Simulation summary

* amorphous In-Ga-Zn oxide (In:Ga:Zn = 2:1:1), Zn atom (bonded to 4 O; 3.03 Å from the defect) at an O vacancy with one H 2.9 Å away (charge -1; as H on metal; the missing O was bonded to 2 In, 1 Ga and 1 Zn; the metals nearest to the vacant site are Ga at 1.6 Å, In at 1.9 Å, Zn at 2.3 Å, In at 2.3 Å and Zn at 3.0 Å): HSE06 on r²SCAN geometries (remark: such values missed their lab check; a learned potential made the glass; it may ionize in a larger cell; metals trap two of the electrons, and in HSE06 such forms are almost never as stable as charge +1) ⁶⁷Zn C_Q 22.4 MHz
* amorphous indium-zinc oxide (1:2 In:Zn), Zn atom (bonded to 4 O; 2.74 Å from the defect) at an O vacancy holding one H (charge +1; as H on metal; the missing O was bonded to 1 In and 3 Zn; nearest metals Zn at 1.7 Å, In at 1.9 Å, Zn at 2.2 Å, Zn at 2.7 Å and In at 3.3 Å): r²SCAN (remark: such values missed their lab check; a learned potential made the glass) ⁶⁷Zn C_Q 25.6 MHz, quadrupolar asymmetry 0.43
* amorphous In-Zn oxide (In:Zn = 1:5), Zn atom (bonded to 4 O at 1.93 to 2.01 Å), defect-free, quenched sample 5: r²SCAN (remark: such values missed their lab check; a learned potential made the glass) ⁶⁷Zn C_Q -14.3 MHz, quadrupolar asymmetry 0.12
* amorphous gallium-zinc oxide (1:2 Ga:Zn), Zn atom (bonded to 4 O at 1.86 to 2.03 Å), no defects, quench #4: HSE06 on r²SCAN geometries (remark: such values missed their lab check; a learned potential made the glass; the sign means little, as η is near 1) ⁶⁷Zn C_Q 30.7 MHz
* a-In–Ga–Zn–O with cation ratio In:Ga:Zn = 1:1:4, Zn atom (bonded to 4 O; to 5 O without the defect; 2.27 Å from the defect) at an O vacancy holding one H (charge -1; as H on metal; the missing O was bonded to 2 Ga and 2 Zn; nearest metals Zn at 1.3 Å, Ga at 1.9 Å, Ga at 2.4 Å, Zn at 2.5 Å and Zn at 2.9 Å): HSE06 on r²SCAN geometries (remark: such values missed their lab check; a learned potential made the glass; metals trap two of the electrons, and in HSE06 such forms are almost never as stable as charge +1) ⁶⁷Zn C_Q 14.3 MHz
* amorphous indium-zinc oxide (2:1 In:Zn), Zn atom (bonded to 4 O at 1.87 to 2.11 Å), no defects, quench #6: HSE06 on r²SCAN geometries (remark: such values missed their lab check; a learned potential made the glass; the sign means little, as η is near 1) ⁶⁷Zn C_Q -26.8 MHz
* a-In–Ga–Zn–O with cation ratio In:Ga:Zn = 3:1:1, Zn atom (bonded to 3 O; to 4 O without the defect; 1.99 Å from the defect) at an O vacancy with one H 3.9 Å away (charge -1; as H on metal; the missing O was bonded to 2 In and 1 Zn; the metals nearest to the vacant site are Ga at 1.1 Å, Zn at 1.8 Å, Zn at 2.0 Å, In at 3.3 Å and Zn at 3.4 Å): r²SCAN (remark: such values missed their lab check; a learned potential made the glass; it may ionize in a larger cell; metals trap two of the electrons, and in HSE06 such forms are almost never as stable as charge +1) ⁶⁷Zn C_Q 36.2 MHz, quadrupolar asymmetry 0.77
* amorphous gallium-zinc oxide (1:5 Ga:Zn), Zn atom (bonded to 4 O; 2.12 Å from the defect) at an O vacancy (charge +2; the missing O was bonded to 4 Zn; nearest metals Zn at 2.1 Å, Zn at 2.4 Å, Zn at 2.5 Å, Zn at 2.5 Å and Zn at 3.0 Å): HSE06 on r²SCAN geometries (remark: such values missed their lab check; a learned potential made the glass) ⁶⁷Zn C_Q -21.6 MHz
* a-In–Ga–Zn–O with cation ratio In:Ga:Zn = 5:1:3, Zn atom (bonded to 4 O; 3.76 Å from the defect) at an O vacancy holding one H (charge +1; as H on metal; the missing O was bonded to 4 In; nearest metals In at 2.0 Å, In at 2.0 Å, In at 2.3 Å, In at 3.6 Å and In at 3.6 Å): HSE06 on r²SCAN geometries (remark: such values missed their lab check; a learned potential made the glass; the sign means little, as η is near 1) ⁶⁷Zn C_Q 19.4 MHz
* a-In–Ga–Zn–O with cation ratio In:Ga:Zn = 5:1:6, Zn atom (bonded to 4 O; 3.68 Å from the defect) at an O vacancy (charge 0; the missing O was bonded to 4 Zn; nearest metals Zn at 1.6 Å, Zn at 1.6 Å, Zn at 1.7 Å, Zn at 2.1 Å and Ga at 3.5 Å): r²SCAN (remark: such values missed their lab check; a learned potential made the glass) ⁶⁷Zn C_Q 22.5 MHz, quadrupolar asymmetry 0.18
* amorphous Ga-Zn oxide (Ga:Zn = 2:1), Zn atom (bonded to 4 O at 1.91 to 2.03 Å) (the lower in coupling of 2 such), defect-free, quenched sample 4: r²SCAN (remark: such values missed their lab check; a learned potential made the glass; the sign means little, as η is near 1) ⁶⁷Zn C_Q -15.7 MHz, quadrupolar asymmetry 0.92
* amorphous In-Ga-Zn oxide (In:Ga:Zn = 2:1:3), Zn atom (bonded to 4 O; 2.91 Å from the defect) at an O vacancy holding one H (charge +1; as H on metal; the missing O was bonded to 2 In and 2 Zn; nearest metals Zn at 2.0 Å, In at 2.3 Å, In at 2.3 Å, Zn at 3.0 Å and Zn at 3.1 Å): HSE06 on r²SCAN geometries (remark: such values missed their lab check; a learned potential made the glass) ⁶⁷Zn C_Q 18.9 MHz
* amorphous indium-zinc oxide (1:3 In:Zn), Zn atom (bonded to 5 O; to 4 O without the defect; 3.97 Å from the defect) at an O vacancy (charge 0; the missing O was bonded to 1 In and 3 Zn; nearest metals In at 1.7 Å, Zn at 1.8 Å, Zn at 2.1 Å, Zn at 2.5 Å and In at 3.3 Å): LAK on r²SCAN geometries (remark: such values missed their lab check; a learned potential made the glass; it may ionize in a larger cell; the sign means little, as η is near 1) ⁶⁷Zn C_Q 19.0 MHz
* amorphous In-Ga-Zn oxide (In:Ga:Zn = 1:3:6), Zn atom (neighbours O at 1.90, 1.91, 2.05 and 2.09 Å; nearest metal Zn at 2.88 Å; 2.42 Å from the defect) at interstitial H (charge +1; as a hydroxyl; nearest metals Zn at 2.3 Å, Zn at 2.4 Å, Zn at 2.8 Å, Zn at 2.9 Å and In at 2.9 Å): HSE06 on r²SCAN geometries (remark: such values missed their lab check; a learned potential made the glass) ⁶⁷Zn C_Q -21.0 MHz, quadrupolar asymmetry 0.66
* a-In–Ga–Zn–O with cation ratio In:Ga:Zn = 2:1:2, Zn atom (bonded to 5 O; 3.88 Å from the defect) at an O vacancy with one H 2.9 Å away (charge -1; as H on metal; the missing O was bonded to 2 Ga and 1 Zn; the metals nearest to the vacant site are In at 2.1 Å, In at 2.1 Å, Zn at 2.2 Å, Zn at 3.3 Å and Ga at 3.4 Å): r²SCAN (remark: such values missed their lab check; a learned potential made the glass; it may ionize in a larger cell; metals trap two of the electrons, and in HSE06 such forms are almost never as stable as charge +1; includes a lasting rearrangement of the glass) ⁶⁷Zn C_Q -18.2 MHz, quadrupolar asymmetry 0.09
* amorphous InGaZnO4 (cooled at 3 K/ps), Zn atom (bonded to 5 O; 3.89 Å from the defect) at interstitial H (charge -1; as a hydroxyl; nearest metals Ga at 2.4 Å, Ga at 2.4 Å, Zn at 2.6 Å, Ga at 3.2 Å and Ga at 3.3 Å): LAK on r²SCAN geometries (remark: such values missed their lab check; a learned potential made the glass; it may ionize in a larger cell; metals trap two of the electrons, and in HSE06 such forms are almost never as stable as charge +1) ⁶⁷Zn C_Q 18.6 MHz